Computed values

Ni5PdGe3 (Amm2) / SCAN+rVV10 (remark: doubtful: it includes the strain energy of another functional's geometry) / E_form -0.4 eV/atom
trigonal VPt₃Se₄Te₄ (P3m1, no. 156), FM ordering / r²SCAN+D3(BJ) / E_form -0.4 eV/atom
monoclinic TiWNiAl₅ intermetallic (P2, no. 3) / DFT (r2SCAN) / computed energy band gap 0.0 eV
pyrochlore Y₂V₂O₇, +0.75% isotropic strain within the (111) plane / DFT (r2SCAN) / computed energy band gap 0.0 eV
hexagonal Ga₄SbN₃ (P6₃mc, no. 186) / PET-OMat-S (machine-learned potential) / elastic constant C44 49.56 GPa / Poisson's ratio (Hill) 0.378 / isotropic aggregate V_P 4.626 km s⁻¹ / v_t (polycrystal) 2.049 km s⁻¹ / Θ_D (elastic) 275.7 K
cubic Sr₂ZrTaO₆ (strontium zirconium tantalum oxide) (Fm3̄m, no. 225) / hybrid DFT (HSE06) / E_form -3.1 eV/atom
tetragonal Sr₃In₂O₆ (strontium indium oxide) (I4/mmm, no. 139) / HLE16 / hole eff. mass (directional harmonic avg.) 1.475 m_e
In3Ga4SbAs6 (Cm), +2% biaxial strain in the (001) plane, other dimensions held / DFT (r2SCAN) / strain energy 9.055 meV atom⁻¹ / direction-averaged in-plane stress σ_ip (positive for tension) 2.756 GPa